With r²SCAN+rVV10, we obtain for the band of the Si-O stretch of O bonded to Hf and Si (mixed with the bend of OH bonded to Hf and Si; the higher in wavenumber of 2 such; one mode per cell) at the reacting site after the step O-H* + O-Hf(OH)3* → (O)2Hf(OH)2* + H2O (earlier: HfCl4 binds at O-H and loses Cl as HCl, then H2O replaces the grafted group's Cl with OH, releasing HCl (three times)) on SiO2 (amorphous, surface OH: 4.1 nm⁻²) (cell area 1.5 nm²) (remark: one small patch, and a learned potential made the glass; the product may have lower forms) a d_avg of the bonds involved in the stretching mode of 1.603 Å, a longitudinal Cartesian force constant between the bonded atoms of 27.7 eV/Å² and a fraction of the band's vibrational character from the assigned motion of 40 %.